1. amorphous Al2O3 surface with F at an areal density of 7.2 atoms/nm², surface Al atom (bonded to F and 3 O, and to N of the adsorbate; 1.6 Å below the adsorbate-free surface's top heavy atom) beside intact adsorbed SiH(NMe2)3, 0.90 nm⁻² coverage: r²SCAN ΔSCF on r²SCAN+rVV10 geometries (remark: its lab check passed, but had no case like this; one small patch, and a learned potential made the glass; the surface is metastable, as it has a lower form) Al 2p3/2 chemical shift referenced to the substrate's own Al 2p3/2 line 0.38 eV, ΔBE_initial(Al 2p3/2) vs. substrate peak 0.44 eV, final-state component of the Al 2p3/2 CLS (referenced to the substrate line) -0.06 eV
2. clean RuAl(110), surface Al atom (bonded to 6 Ru and 4 Al, and to Cl and W of the adsorbate; level with the adsorbate-free surface's top heavy atom) beside reacted WOCl4 (split into Cl3OW (on Al and Ru) and Cl (on Al and Ru)), 1.00 nm⁻² coverage: PBEsol ΔSCF on r²SCAN+rVV10 geometries (remark: its lab check passed, but had no case like this; other products may be lower) Al 2p3/2 chemical shift referenced to the substrate's own Al 2p3/2 line 0.74 eV